At the DFT-r2SCAN level, delta-titanium nitride shows a ρ_calc of 5.42 g cm⁻³, a cohesive energy per atom of 6.68 eV per atom and a density of states at the Fermi level of 0.41 per eV per atom. Experimentally, it has a density of 5.43 g/cm³ (theoretical density) and a cohesive energy of 6.62 eV per atom (NaCl type).
At the a learned potential, which relaxed it where DFT didn't level, NaEu2SbO6 (R3, No. 146) shows a volume V from ML-potential-only geometry optimization of 13.63 A^3/atom, an E_form (relaxed and evaluated with an ML potential) of -2.648 eV per atom and a MLIP hull distance at the MLIP-optimized geometry of 88 meV/atom.
According to the learned potential PET-MAD, at its own relaxed structure and not DFT's, Pb2CuMoO6 (Cmcm, No. 63) has an equilibrium volume predicted by a machine-learned interatomic potential of 17.04 A^3/atom, a MLIP formation energy (MLIP-relaxed structures) of -1.471 eV per atom and a ML-potential decomposition energy (negative if stable, all structures relaxed with the same potential) of 111 meV/atom.
According to DFT-r2SCAN, K2MnBi2 (Ibam, No. 72) has a ρ_calc of 4.70 g cm⁻³, an energy above the convex hull of competing phases of 131 meV/atom, a cohesive energy per atom of 2.21 eV per atom and a density of states at the Fermi level of 0.42 per eV per atom.
According to DFT-r2SCAN, CuBS2 (Pna21, No. 33) has a V/N of 14.1 A^3/atom.
At the rev-vdW-DF2 level, CsAs4O6F (P1, No. 1) shows a ρ_calc of 4.02 g cm⁻³ and an energy above the convex hull of competing phases of 40 meV/atom.
According to DFT-r2SCAN, CuAs4Br (P-1) has an enthalpy of formation of -0.14 eV per atom.
According to r2SCAN+U, Cs2Fe2V2O9 (P-3m1) has a ρ_calc of 3.98 g cm⁻³ and an energy above the convex hull of competing phases of 89 meV/atom.
According to DFT-r2SCAN, CoTaO4 (I41md) has an enthalpy of formation of -2.29 eV per atom.
According to r2SCAN+U+rVV10, RbTiCl3 (C2/c) has a ρ_calc of 3.03 g cm⁻³ and an energy above the convex hull of competing phases of -57 meV/atom.
According to DFT-r2SCAN, K3NiOTe (P21/m, No. 11) has an enthalpy of formation of -1.12 eV per atom.
At the DFT-r2SCAN level, LiCa6Al (I4/mmm, No. 139) shows a ρ_calc of 1.61 g cm⁻³, an energy above the convex hull of competing phases of 25 meV/atom, a cohesive energy per atom of 2.27 eV per atom and a density of states at the Fermi level of 0.98 per eV per atom.
At the r2SCAN+rVV10 level, Tl2GeTeO6 (R3) shows a net magnetic moment μ of 0.00 μB per atom.
At the r2SCAN+U level, BaMnIrO6 (Ima2) shows a site magnetic moment (max.) of 2.57 Bohr magnetons, a Js of 0.03 T, an absolute spin polarisation at the Fermi level of 35 % and an energetic preference for ferromagnetism over the lowest-lying alternative ordering of -35 meV per magnetic atom.
According to DFT-r2SCAN, ZnIrF7 (Imma, No. 74) has a site magnetic moment (max.) of 0.86 Bohr magnetons, a Js of 0.00 T and an energetic preference for ferromagnetism over the lowest-lying alternative ordering of -2 meV per magnetic atom.
At the DFT-r2SCAN level, RbCuF4 (Cmcm, No. 63) shows a net magnetic moment μ of 0.00 μB per atom.